Calculated properties

compound	symmetry	case	theory	remark	result
MgHg4S5	I-4	-3% uniaxial strain along [110]	PBEsol	-	ΔE vs. the undeformed cell 2.434 meV/atom; σ_uniaxial (tensile > 0) -0.979 GPa
KNa3In2Al2 intermetallic	P-4m2	ε_[110] = +1%, uniaxial	MACE-MPA-0 (machine-learned potential)	-	ΔE vs. the undeformed cell 0.168 meV/atom; σ_uniaxial (tensile > 0) 0.209 GPa
CdHg2Zn3O6 (cadmium mercury zinc oxide)	Cm	biaxial ε∥ = +3%, (100) plane	PET-OMat-S (machine-learned potential)	-	ΔE vs. the undeformed cell 8.710 meV/atom; half-trace of the in-plane stress tensor (compression negative) 3.075 GPa
spinel CdCr2Se4	Fd-3m	-1% uniaxial strain along [111]	CHGNet 0.3.0 (machine-learned potential)	-	ΔE vs. the undeformed cell 0.342 meV/atom; σ_uniaxial (tensile > 0) -0.493 GPa
GeSi3	P-6m2	biaxial ε∥ = +1.5%, (11-20) plane	PET-OMAD-S (machine-learned potential)	-	ΔE vs. the undeformed cell 5.154 meV/atom; half-trace of the in-plane stress tensor (compression negative) 2.628 GPa
rhombohedral barium titanate	-	biaxial ε∥ = +4.5%, (0001) plane	PBEsol	-	ΔE vs. the undeformed cell 43.83 meV/atom; half-trace of the in-plane stress tensor (compression negative) 11.06 GPa
Ge3Si5C4	Pm	(100) in-plane biaxial strain of +1.6%, no out-of-plane cell relaxation	PBE	doubtful	ΔE vs. the undeformed cell 5.154 meV/atom
GaAl2InPAs3	Pm	biaxial ε∥ = +1%, (001) plane	MS2	-	ΔE vs. the undeformed cell 2.209 meV/atom; half-trace of the in-plane stress tensor (compression negative) 1.504 GPa
Fe3CoPd4Ni4 intermetallic	Pmm2	biaxial ε∥ = +0.8%, (001) plane	EAM (force field)	-	ΔE vs. the undeformed cell 0.617 meV/atom; half-trace of the in-plane stress tensor (compression negative) 0.952 GPa
HfCoNiSi2 (hafnium cobalt nickel silicide)	I-4m2	under uniaxial strain of +1% in the [110] direction, other dimensions fixed	PET-OMat-S (machine-learned potential)	-	ΔE vs. the undeformed cell 1.238 meV/atom; σ_uniaxial (tensile > 0) 2.857 GPa
TiNbO4 (titanium niobium oxide)	I-4m2	ε_[100] = -0.75%, uniaxial	MACE-MPA-0 (machine-learned potential)	-	ΔE vs. the undeformed cell 0.217 meV/atom; σ_uniaxial (tensile > 0) -0.689 GPa
BiSb3Se3Te3	-	sheet, +1% uniaxial strain in its plane, at right angles to a shortest lattice vector	PBE+D3(BJ)	-	ΔE vs. the undeformed cell 0.558 meV/atom; 2D uniaxial stress σ (positive in tension) 0.592 N/m
gallium selenide (GaSe)	-	2D sheet, +1.6% in-plane biaxial strain	PBEsol	-	ΔE vs. the undeformed cell 3.990 meV/atom; mean in-plane 2D stress (positive = tensile) 1.401 N/m
CaPb3I8	-	sheet, +3% biaxial strain in its plane	PBE	-	ΔE vs. the undeformed cell 6.411 meV/atom; mean in-plane 2D stress (positive = tensile) 0.519 N/m
Mn3FeSi4 (manganese iron silicide)	R3	applied [1-100]–[11-20] shear of +1.5%	PET-OMat-S (machine-learned potential)	-	ΔE vs. the undeformed cell 1.025 meV/atom; τ 1.959 GPa
anatase-type zirconia	-	ε_[001] = -1.5%, uniaxial	WC	-	ΔE vs. the undeformed cell 1.298 meV/atom; σ_uniaxial (tensile > 0) -1.915 GPa